Simulation summary

Task: estimate the r2SCAN result for cubic Si (silicon) (Fd-3m) (uniaxial deformation normal to the (100) planes, Poisson effect suppressed) (remark: on a coarse k-mesh that may miss the band edges).
Answer: band-gap energy at the highest point of the r2SCAN stress–strain curve 0.00 eV

Task: estimate the PBEsol ΔSCF on HSE06 geometries result for an Al atom (bonded to 6 O at 1.86 to 1.99 Å; 1.7 Å into the amorphous Al2O3 from the interface at the Ga face (0001) of GaN) in a stack of Al2O3 on GaN(0001) (remark: atoms' shifts narrowly missed their lab check; one small model of the interface; the glass has partly ordered; the frozen core made Al's shifts 12% off in test molecules).
Answer: Al 2p core-level shift with respect to the mean binding energy in the a-Al₂O₃ interior -0.56 eV, initial-state Al 2p core-level shift with respect to the average line position inside the a-Al₂O₃ -0.38 eV and Al 2p binding-energy shift due to final-state effects (reference: average line inside the amorphous Al₂O₃ film) -0.18 eV

Task: estimate the r2SCAN+rVV10 result for wurtzite-structure AlN containing 12.5 at.% boron and 12.5 at.% gadolinium relative to total cations (relaxed lattice parameters and positions (zero stress), one Al₃₆B₆Gd₆N₄₈ SQS, no configurational averaging).
Answer: basal-plane static dielectric constant at fixed strain 10.11 and static dielectric constant parallel to c at constant strain, ε_∥^S 11.21

Task: estimate the LAK on r2SCAN geometries result for a Zn atom (bonded to 5 O; 3.99 Å from the defect) at an O vacancy (charge 0; the missing O was bonded to 2 In, 1 Ga and 1 Zn; nearest metals Ga at 1.6 Å, Zn at 1.7 Å, In at 2.5 Å, In at 3.2 Å and Ga at 3.8 Å) in amorphous InGaZnO4 of low density (5.24 g/cm³) (remark: such values missed their lab check; a learned potential made the glass).
Answer: zinc-67 quadrupolar coupling C_Q 7.9 MHz

Task: estimate the HSE06-D3(BJ)//r2SCAN+rVV10 result for the etch reaction AlF3(s) + 3 CH3SH(g) → Al(SCH3)3(g) + 3 HF(g) of bulk AlF3 (R-3c) (remark: only r2SCAN+rVV10 has a lab check's verdict).
Answer: net reaction energy per atom removed 5.09 eV

Task: estimate the r2SCAN result for cubic Pt (platinum) (Fm-3m) ((111)[-1-12] shear loading, all other σ_ij = 0) (remark: a lower, probably false magnetic state was set aside).
Answer: small-strain shear modulus 45 GPa

Task: estimate the rev-vdW-DF2 result for cyclo[CH(O)CHCHCHCHCH]* → C₆H₆* + O* on Ru(10-15).
Answer: breaking O-C bond distance at the TS 1.91 Å, rigid-slab imaginary frequency at the first-order saddle point, given as a positive number 377 1/cm, net Bader charge of the adsorbate at the transition state -0.91 e and ZPVE correction to the forward barrier height -0.02 eV

Task: estimate the HSE06 (relaxed in HSE06) result for oxygen vacancy in amorphous In–Ga–Zn–O (In:Ga:Zn = 1:1:2) (number of atoms: 162, sample index: 1, Fermi level: CBM, reference: ½O₂) (remark: a learned potential made the glass; not checked against measurements).
Answer: lowest defect formation energy over all sites, charge state 0 2.13 eV

Q: What does vdW-DF2 give for HfCp2Cl2 adsorbed on TiN(111), with a full layer of O in the places of the next N, and H on one O in three (coverage 1.08 × 10¹⁴ cm⁻², molecular state) (remark: not checked against measurements; an idealized termination)?
A: The electronic adsorption energy ΔE_ads, exothermic negative is -0.92 eV.

Q: What does rev-vdW-DF2//PBE0-D3(BJ) give for the gas-phase reaction Al(dmap)Cl2 → AlCl2 + dmap (dmap: 1-dimethylamino-2-propoxide) (remark: not checked against measurements)?
A: The reaction enthalpy Δ_rH at T = 298 K is 521.4 kJ/mol.

Q: What does ωB97M-V with measured sublimation enthalpies and rev-vdW-DF2's formation energy of the solid give for the reaction 1/2 [NiCl2]2(g) + 6 SiH2I2(g) → NiSi2(s) + 3 SiI4(g) + SiCl2(g) + 6 H2(g) (remark: this method missed its lab check)?
A: The change in enthalpy on reaction, ΔH, at 298 K is -1.88 eV.

Task: estimate the r2SCAN+rVV10 result for the reaction Si-N + H2O → Si-OH + H-N of one molecule with one Si-N bond in Hf₂Si₂O₅N₂ in non-crystalline form (for one typical Si–N bond of length 1.7 Å, Si bound to 2 O and 2 N, departing N bound to 3 Si, Si–N–Si angles of 122° and 123° to this bond) (remark: barely checked against measurements; a learned potential made the glass; other bonds change too; probably about 0.2 eV too low, to judge by coupled cluster on molecules; the search is unsure in glasses with a metal; the highest of 2 saddles; the attacked bond doesn't fully break; a higher saddle may lie on the way).
Answer: E_TS (vs. free gas + empty glass) 1.22 eV